Crystal, Symmetry, Case, Functional, Remark, Result
InAlPAs, R3m, -1.5% biaxial strain in the (0001) plane, PBEsol, -, "hole mass (harmonic mean over directions) 0.160 m_e; energy relative to the unstrained cell 4.987 meV/atom; mean in-plane stress, positive in tension -2.238 GPa"
Mg₂CdZnSe₄, Pm, -, LDA, -, hole mass (harmonic mean over directions) 0.276 m_e
Sc₃InN₄, C2/m, -1.5% biaxial strain in the (001) plane, LDA, -, hole mass (harmonic mean over directions) 0.593 m_e
ScNbO4, P21, on the lattice of YNbO4, PBEsol, -, hole mass (harmonic mean over directions) 2.135 m_e
Li₃AlH₆, R-3, +1% uniaxial strain along [0001], MS2, -, hole mass (harmonic mean over directions) 1.055 m_e
InScF₆, P-3m1, -, PBEsol, doubtful, hole mass (harmonic mean over directions) 3.616 m_e
TiSiO₄, Cmmm, -, TPSS, -, hole mass (harmonic mean over directions) 1.762 m_e; shear modulus (Hill average) 150.1 GPa; Young's modulus (Hill average) 376.7 GPa
TaNbO₅, Pm, +1% uniaxial strain along [100], rev-vdW-DF2, doubtful, hole mass (harmonic mean over directions) 2.032 m_e
Sr₂TiSnO₆, I4/m, +1.5% uniaxial strain along [001], LDA, doubtful, hole mass (harmonic mean over directions) 1.892 m_e
Y₂SrTiO₆, R32, -, PW91, doubtful, hole mass (harmonic mean over directions) 2.275 m_e
HfTi3O8, C2/m, "+3% uniaxial strain along [010], other dimensions held", PBE, -, hole mass (harmonic mean over directions) 2.054 m_e
GaAl2BAs4, Cm, +0.8% uniaxial strain along [100], r2SCAN, -, "hole mass (harmonic mean over directions) 0.231 m_e; energy relative to the unstrained cell 0.553 meV/atom; uniaxial stress, positive in tension 1.078 GPa"
Pb₂TiZrO₆, P4/mmm, -, PBEsol, -, hole mass (harmonic mean over directions) 0.433 m_e
Hf₂SnO₆, P-3m1, -, PBE, -, hole mass (harmonic mean over directions) 0.982 m_e
TlAg₃Se₂, C2/m, -, LAK, -, hole mass (harmonic mean over directions) 0.427 m_e
Tl3AsSe2S, Cm, +0.8% uniaxial strain along [001], LDA, doubtful: the gap is so narrow that the bands may be inverted, hole mass (harmonic mean over directions) 0.252 m_e
orthorhombic CaTiO₃, -, -, PBEsol, -, hole mass (harmonic mean over directions) 0.766 m_e
In4P3As, Amm2, -, r2SCAN, -, hole mass (harmonic mean over directions) 0.131 m_e
HfSn₃Se₆S₂, -, atomically thin sheet, PBEsol, doubtful: the gap is so narrow that the bands may be inverted, hole mass (harmonic mean over directions) 0.432 m_e
Zn₃S₂Te, P3m1, -, r2SCAN, -, hole mass (harmonic mean over directions) 0.294 m_e; shear modulus (Hill average) 30.97 GPa; Young's modulus (Hill average) 80.17 GPa; elastic constant C11 113.0 GPa; elastic constant C12 42.14 GPa
Ga3AlP3As, Cm, -, PBE+D3(BJ), -, hole mass (harmonic mean over directions) 0.210 m_e
WMoS₄, R3m, +1.5% biaxial strain in the (0001) plane, r2SCAN, -, hole mass (harmonic mean over directions) 0.573 m_e
In2AlPAs2, I-4m2, -, LDA, -, hole mass (harmonic mean over directions) 0.109 m_e; shear modulus (Hill average) 34.50 GPa; Young's modulus (Hill average) 88.53 GPa; elastic constant C11 121.7 GPa; elastic constant C12 30.30 GPa
Sr₃Sn₂O₇, I4/mmm, -, PBEsol, -, hole mass (harmonic mean over directions) 1.261 m_e
InAlGa₂O₆, R3, +3% uniaxial strain along [1-100], PBE, doubtful, hole mass (harmonic mean over directions) 2.109 m_e
HfSiC₂, P6₃mc, -, PBE, -, hole mass (harmonic mean over directions) 1.206 m_e; shear modulus (Hill average) 36.20 GPa; Young's modulus (Hill average) 101.1 GPa; elastic constant C11 249.6 GPa; elastic constant C12 125.1 GPa
PbBi2SnO6, R3, +2% biaxial strain in the (10-10) plane, RPBE, -, hole mass (harmonic mean over directions) 1.374 m_e
MgVAsO6, Cm, at 3 GPa, r2SCAN, doubtful, hole mass (harmonic mean over directions) 2.085 m_e
cubic KCdF₃, Pm-3m, at 3 GPa, PBEsol, doubtful, hole mass (harmonic mean over directions) 0.926 m_e
ScCu₂AlO₄, C2/m, +0.5% biaxial strain in the (001) plane, PBEsol, doubtful, hole mass (harmonic mean over directions) 5.186 m_e
SrPbTi₂O₆, Pmm2, -, LDA, doubtful, hole mass (harmonic mean over directions) 1.424 m_e
B₃NP₂, Imm2, "+3% biaxial strain in the (100) plane, other dimensions held", PBE, -, hole mass (harmonic mean over directions) 0.299 m_e